DFT results

compound	symmetry	method	remark	enthalpy of mixing ΔH_mix from the Pca21 end members PdSeS and PdTeS [meV per atom]
Pd4TeSe3S4	P1	PBE	doubtful: it includes the strain energy of another functional's geometry	6.424
Pd2TeSeS2	P2_1	PBE	doubtful: it includes the strain energy of another functional's geometry	8.917